| crystal | space group | case | theory | remark | result |
|---|---|---|---|---|---|
| Ga2PSb | P-4m2 | - | DFT-PBE | doubtful | elastic stiffness coefficient c$_{44}$ 42.05 GPa; Poisson's ratio (Hill) 0.250; calculated Vickers hardness (empirical relation) 5.027 GPa; aggregate compressional wave velocity V$_P$ 4.554 km s⁻¹; transverse elastic wave velocity in the polycrystal 2.628 km s⁻¹; Θ$_D$ (elastic) 296.4 K |
| CuGaW2O8 | P2 | -1.5% biaxial strain in the (001) plane | DFT-PBE | doubtful | orientationally averaged effective hole mass (harmonic average) 3.173 m_0 |
| tetragonal La$_2$Mn$_2$O$_3$Se$_2$ | I4/mmm | - | DFT (r2SCAN) | - | net magnetic moment μ 0.00 μB per atom |
| orthorhombic ZrGeSi$_2$O$_8$ | Imm2 | - | DFT-PBEsol | - | m$_e$* 0.41 m_0 |